Formula  Symmetry  Method  Colour CIELAB (L*)  Colour CIELAB (a*)  Colour CIELAB (b*)  Colour CIELAB (C*)
La6MgRu2  C2/m  r2SCAN  80  -1  1  1